Calculated properties

4H-SiC (space group P63mc), C on Si's site next to P on Si's site, in its lowest form at each charge by r²SCAN (remark: not checked against measurements) -> V_rel (q = +1, EF = VBM) -12.1 Å³, relaxation volume ΔV_rel of the +1 charge state, Fermi energy at the conduction band edge -11.8 Å³, strain derivative of the defect formation energy, dE_f/dε, for biaxial tension in the (001) plane, q = +1, EF at the VBM 282 meV/%, strain derivative of the defect formation energy for uniaxial stress along [100] (tensile strain positive), charge state +1, EF at the VBM, minimum over defect orientations 107 meV/%, upper limit over orientations of the formation energy vs. tensile strain slope, uniaxial stress along [100], charge +1, Fermi energy at the valence band edge 121 meV/%